Simulation summary

Within AM05, Mg2LuSbO6 in C2/m is found to have a mean electron effective mass of 0.32 m_e.